Simulation summary

| Crystal | Space group | System | Theory | Remark | Result |
|---|---|---|---|---|---|
| monoclinic Bi2Se3O10 | C2/c | Te substituting for Se (Te_Se) (4-fold site), 1 in 6 | HSE | doubtful: it includes the strain energy of another functional's geometry | substitution energy 0.12 eV |
| cubic MgLaYAl | F-43m | (110) face, 10.6 Å film | GGA-PBEsol | - | surface energy 1.06 J/m² |
| Nb4Co4Si3Ge | P-43m | - | GGA-PBEsol | - | energy of formation -0.67 eV per atom |
| monoclinic Sn2Ge7Si7 | Pm | Pb substituting for Sn (Pb_Sn) (next to 3 Ge and 1 Si), 1 in 4 | LDA | - | calculated gap between filled and empty levels 0.000 eV |
| orthorhombic Sn7ZnO8 | Amm2 | Cu substituting for Sn (Cu_Sn) (site 2 of 5), 1 in 14 | PBEsol+D3(BJ) | doubtful: it includes the strain energy of another functional's geometry | substitution energy 2.66 eV |
| SnMoSe4 | - | atomically thin sheet | LDA | - | work function 5.73 eV |
| tetragonal BaPtSi3 | I4mm | Ag substituting for Pt (Ag_Pt), 1 in 5 | r²SCAN | - | lattice constant a 4.456 Å; lattice constant c 10.08 Å; mean distance from the doped site to its 5 nearest neighbours 2.647 Å; change in volume per atom 1.480 % |
| trigonal Pb2CdSe3 | P-3m1 | (10-10) face, 10.9 Å film | vdW-DF-C09 | - | ionization potential 4.93 eV |